Calculated properties

| Compound | Case | Method | Remark | Fermi-referenced Ir 4f7/2 XPS binding energy calibrated to a single measured peak [eV] | Ir 4f7/2 binding energy shift relative to the substrate peak [eV] |
|---|---|---|---|---|---|
| O-covered Ir(111) (0.25 ML, fcc sites, 2×2) | surface Ir atom (bonded to H, O and 9 Ir; 1.2 Å below the adsorbate-free surface's top heavy atom; one of 2 alike) beside reacted SiH4 (split into SiH2 (on Ir and O) and 2 × H (on Ir)), coverage 0.98 per nm² | PBEsol ΔSCF on r2SCAN+rVV10 geometries | its lab check passed, but had no case like this; other products may be lower | 60.63 | -0.17 |